cubic Al20Mo2La(311) surface (Fd-3m) | r2SCAN meta-GGA | surface energy γ: 1.10 J/m^2
orthorhombic PdNi2Co2As(010) surface (Cmcm) | r2SCAN meta-GGA | vacuum work function: 4.37 eV
orthorhombic TaB (Pnma), no spin | r2SCAN meta-GGA | formation energy from the elements: -0.88 eV atom⁻¹
orthorhombic CoSi(011) surface (Pnma) | r2SCAN meta-GGA | ionization potential: 4.69 eV
tetragonal GaCuS2 (I4/mcm) | r2SCAN meta-GGA | formation energy from the elements: -0.46 eV atom⁻¹
rhombohedral NaAlC2O6 (R-3) | HSE06 hybrid DFT | V/N: 9.9 Å3/atom
orthorhombic TiSr2O3 (Immm) | r2SCAN meta-GGA | largest atom-resolved magnetic moment: 0.25 μB | net magnetization: 0.00 T | abs(P(EF)): 0.00 % | energy of the lowest non-ferromagnetic order relative to the ferromagnetic state: -17 meV per magnetic atom
tetragonal V2Hf4Sc2Sr7As2O17 (I4/mmm) | r2SCAN meta-GGA | incompressibility: 127 GPa
monoclinic TiAlYSrO6 (Pc) | r2SCAN meta-GGA | calculated bandgap: 3.63 eV
monoclinic Pt2K4Rb5C4I5 (C2) | AMSET (on r2SCAN's bands) | μe in the photovoltaic cell: 11.6 cm² V⁻¹ s⁻¹ | hole mobility in the cell: 8.3 cm² V⁻¹ s⁻¹
Li2LaV2O6 (P4/mmm), (210) surface | r2SCAN meta-GGA | surface energy γ: 1.18 J/m^2
hexagonal CuRbGe2Te3 (P6_3/m) | HSE06 hybrid DFT | calculated bandgap: 0.73 eV
BiRuF7 (P21/c) | r2SCAN+rVV10 | formation energy from the elements: -2.24 eV atom⁻¹
tetragonal Ag2CoFe (P4/mmm) | r2SCAN meta-GGA (remark: the magnetic order is undecided) | magnetization M: 0.00 Bohr magnetons per atom
Ga3MoO6 (P21/m) | r2SCAN+U | formation energy from the elements: -2.11 eV atom⁻¹
AgCuSF6 (P1) | r2SCAN+rVV10 | energy relative to the most stable decomposition products: 24 meV atom⁻¹